Computed values

Within r2SCAN meta-GGA, substitutional Sn on the Si site at the C54-TiSi$_2$(010)/Si(001) interface (1.35×10¹⁴ atoms/cm²) (remark: an idealized interface; this method failed its lab check) is found to have an n-type SBH modulation by the interfacial dopant, relative to the undoped contact of -0.02 eV. Within HSE06 hybrid DFT, Si in place of In at the interface of TiN(001) on InP(001) (1.43×10¹⁴ per cm²) (remark: the Fermi level reaches a band edge; a coarse k-mesh; an idealized interface; the same calculation in r2SCAN failed its lab check on Si and Ge) is found to have an n-type SBH modulation by the interfacial dopant, relative to the undoped contact of -0.50 eV. Within r2SCAN meta-GGA, substitutional As on the Si site at the type-A NiSi$_2$/Si(111) interface (0.49×10¹⁴ atoms/cm²) (remark: the Fermi level reaches a band edge; an idealized interface; this method failed its lab check) is found to have an n-type SBH modulation by the interfacial dopant, relative to the undoped contact of -0.15 eV. P segregated on the Si site at the C49-TiSi$_2$(010)/Si(001) contact interface (1.69×10¹⁴ atoms/cm²) was studied in HSE06 hybrid DFT (remark: an idealized interface; the same calculation in r2SCAN failed its lab check), where its n-type SBH modulation by the interfacial dopant, relative to the undoped contact equals 0.09 eV. Ga in place of Si at the interface of NiSi(212) on Si(001) (1.69×10¹⁴ per cm²) was studied in r2SCAN meta-GGA (remark: an idealized interface; this method failed its lab check), where its n-type SBH modulation by the interfacial dopant, relative to the undoped contact equals 0.00 eV. Within r2SCAN meta-GGA, Ge_Si at the B-type CoSi$_2$/Si(111) interface (1.95×10¹⁴ atoms/cm²) (remark: an idealized interface; this method failed its lab check) is found to have an n-type SBH modulation by the interfacial dopant, relative to the undoped contact of -0.02 eV. Within HSE06 hybrid DFT, Ge-doped ZrSi(001)/Si(111) interface (Ge on Si site) (1.95×10¹⁴ atoms/cm²) (remark: an idealized interface; the same calculation in r2SCAN failed its lab check) is found to have an n-type SBH modulation by the interfacial dopant, relative to the undoped contact of -0.01 eV. Ru in place of Ni at the interface of NiSi(100) on Si(111) (0.65×10¹⁴ per cm²) was studied in r2SCAN meta-GGA (remark: an idealized interface; this method failed its lab check), where its n-type SBH modulation by the interfacial dopant, relative to the undoped contact equals 0.05 eV. Within r2SCAN meta-GGA, P-doped HfSi$_2$(010)/Si(001) interface (P on Si site) (1.69×10¹⁴ atoms/cm²) (remark: an idealized interface; this method failed its lab check) is found to have an n-type SBH modulation by the interfacial dopant, relative to the undoped contact of -0.05 eV. Au(001) contact on GaAs(001) with Ga replaced by Sn at the interface (1.56×10¹⁴ atoms/cm²) was studied in r2SCAN meta-GGA (remark: a lone dopant may differ; an idealized interface; this method failed its lab check on Si and Ge), where its n-type SBH modulation by the interfacial dopant, relative to the undoped contact equals -0.12 eV. Sb-doped MoSi$_2$(001)/Si(110) interface (Sb on Si site) (0.8×10¹⁴ atoms/cm²) was studied in r2SCAN meta-GGA (remark: an idealized interface; this method failed its lab check), where its n-type SBH modulation by the interfacial dopant, relative to the undoped contact equals -0.08 eV. Se-doped NiSi(100)/Si(111) interface (Se on Si site) (1.3×10¹⁴ atoms/cm²) was studied in HSE06 hybrid DFT (remark: an idealized interface; the same calculation in r2SCAN failed its lab check), where its n-type SBH modulation by the interfacial dopant, relative to the undoped contact equals -0.05 eV. Within r2SCAN meta-GGA, In-doped NiGe(212)/Ge(001) interface (In on Ge site) (1.55×10¹⁴ atoms/cm²) (remark: the Fermi level reaches a band edge; an idealized interface; this method failed its lab check) is found to have an n-type SBH modulation by the interfacial dopant, relative to the undoped contact of 0.03 eV. interstitial O at the CoSi$_2$(110)/Si(110) interface (1.59×10¹⁴ atoms/cm²) was studied in r2SCAN meta-GGA (remark: an idealized interface; this method failed its lab check), where its n-type SBH modulation by the interfacial dopant, relative to the undoped contact equals -0.01 eV. W_Ti substitutional defect at the interface between Ti$_5$Si$_3$(0001) and Si(111) (1.95×10¹⁴ atoms/cm²) was studied in r2SCAN meta-GGA (remark: an idealized interface; this method failed its lab check), where its n-type SBH modulation by the interfacial dopant, relative to the undoped contact equals -0.03 eV. Within r2SCAN meta-GGA, Sc_Ni substitutional defect at the interface between NiSi(100) and Si(111) (0.65×10¹⁴ atoms/cm²) (remark: another sort of site lies lower; an idealized interface; this method failed its lab check) is found to have an n-type SBH modulation by the interfacial dopant, relative to the undoped contact of 0.01 eV. Si_Ga at the ErAs(001)/GaAs(001) interface with As termination (1.56×10¹⁴ atoms/cm²) was studied in HSE06 hybrid DFT (remark: a nearly equal site gives another shift; the Fermi level reaches a band edge; a coarse k-mesh; a lone dopant may differ; an idealized interface; the same calculation in r2SCAN failed its lab check on Si and Ge), where its n-type SBH modulation by the interfacial dopant, relative to the undoped contact equals -0.59 eV. Within r2SCAN meta-GGA, As_Si substitutional defect at the interface between Ag(111) and Si(111) (0.65×10¹⁴ atoms/cm²) (remark: an idealized interface; this method failed its lab check) is found to have an n-type SBH modulation by the interfacial dopant, relative to the undoped contact of -0.02 eV. fluorine interstitial at the interface between CoSi$_2$(001) and Si$_{0.5}$Ge$_{0.5}$(001) (1.62×10¹⁴ atoms/cm²) was studied in HSE06 hybrid DFT (remark: another sort of site lies lower; a lone dopant may differ; an idealized interface; the same calculation in r2SCAN failed its lab check), where its n-type SBH modulation by the interfacial dopant, relative to the undoped contact equals -0.13 eV. H_i at the Pd(001)/GaN(0001) interface (1.42×10¹⁴ atoms/cm²) was studied in r2SCAN meta-GGA (remark: a lone dopant may differ; an idealized interface; this method failed its lab check on Si and Ge), where its n-type SBH modulation by the interfacial dopant, relative to the undoped contact equals -0.02 eV. Within r2SCAN meta-GGA, substitutional Ga on the Si site at the C54-TiSi$_2$(311)/Si(111) interface (1.3×10¹⁴ atoms/cm²) (remark: an idealized interface; this method failed its lab check) is found to have an n-type SBH modulation by the interfacial dopant, relative to the undoped contact of 0.16 eV. Within r2SCAN meta-GGA, Se segregated on the Si site at the C49-TiSi$_2$(131)/Si(111) contact interface (1.3×10¹⁴ atoms/cm²) (remark: a nearly equal site gives another shift; an idealized interface; this method failed its lab check) is found to have an n-type SBH modulation by the interfacial dopant, relative to the undoped contact of -0.37 eV. Within r2SCAN meta-GGA, C-doped NiGe(212)/Ge(001) interface (C on Ge site) (0.78×10¹⁴ atoms/cm²) (remark: another sort of site lies lower; the Fermi level reaches a band edge; an idealized interface; this method failed its lab check) is found to have an n-type SBH modulation by the interfacial dopant, relative to the undoped contact of 0.01 eV. Au(001) contact on GaAs(001) with Ga replaced by Ge at the interface (0.78×10¹⁴ atoms/cm²) was studied in r2SCAN meta-GGA (remark: an idealized interface; this method failed its lab check on Si and Ge), where its n-type SBH modulation by the interfacial dopant, relative to the undoped contact equals -0.06 eV. Within r2SCAN meta-GGA, interstitial H at the NiGe(101)/Ge(111) interface (0.9×10¹⁴ atoms/cm²) (remark: the Fermi level reaches a band edge; an idealized interface; this method failed its lab check) is found to have an n-type SBH modulation by the interfacial dopant, relative to the undoped contact of 0.07 eV. Te-doped TiSi(001)/Si(111) interface (Te on Si site) (1.95×10¹⁴ atoms/cm²) was studied in r2SCAN meta-GGA (remark: a lone dopant may differ; an idealized interface; this method failed its lab check), where its n-type SBH modulation by the interfacial dopant, relative to the undoped contact equals -0.16 eV. Within r2SCAN meta-GGA, platinum substitution for cobalt at the CoSi$_2$(110)/Si(110) interface (0.8×10¹⁴ atoms/cm²) (remark: an idealized interface; this method failed its lab check) is found to have an n-type SBH modulation by the interfacial dopant, relative to the undoped contact of -0.01 eV. Within HSE06 hybrid DFT, interstitial Cl at the TiSi(001)/Si(111) interface (1.95×10¹⁴ atoms/cm²) (remark: another sort of site lies lower; a lone dopant may differ; an idealized interface; the same calculation in r2SCAN failed its lab check) is found to have an n-type SBH modulation by the interfacial dopant, relative to the undoped contact of -0.21 eV. S substituting for Ge or Si at the CoSi$_2$(001)/Si$_{0.5}$Ge$_{0.5}$(001) interface (1.62×10¹⁴ atoms/cm²) was studied in HSE06 hybrid DFT (remark: another sort of site lies lower; a nearly equal site gives another shift; a lone dopant may differ; an idealized interface; the same calculation in r2SCAN failed its lab check), where its n-type SBH modulation by the interfacial dopant, relative to the undoped contact equals 0.15 eV. Within r2SCAN meta-GGA, Cl as an interstitial at the interface of NiGe(212) on Ge(001) (0.78×10¹⁴ per cm²) (remark: another sort of site lies lower; the Fermi level reaches a band edge; an idealized interface; this method failed its lab check) is found to have an n-type SBH modulation by the interfacial dopant, relative to the undoped contact of -0.07 eV. C-doped CoSi$_2$/Si(001) interface with a half-filled Co plane (C on Si site) (1.69×10¹⁴ atoms/cm²) was studied in HSE06 hybrid DFT (remark: another sort of site lies lower; a lone dopant may differ; an idealized interface; the same calculation in r2SCAN failed its lab check), where its n-type SBH modulation by the interfacial dopant, relative to the undoped contact equals -0.01 eV. substitutional S on the Si site at the type-A CoSi$_2$/Si(111) interface (1.95×10¹⁴ atoms/cm²) was studied in HSE06 hybrid DFT (remark: a nearly equal site gives another shift; a lone dopant may differ; an idealized interface; the same calculation in r2SCAN failed its lab check), where its n-type SBH modulation by the interfacial dopant, relative to the undoped contact equals 0.27 eV.